DFT results

r2SCAN meta-GGA gives BaZn in Pm3̄m a reflectance (450 nm) of 68 %, a reflectance (550 nm) of 60 %, a reflectance (633 nm) of 52 % and a reflectance (650 nm) of 50 %.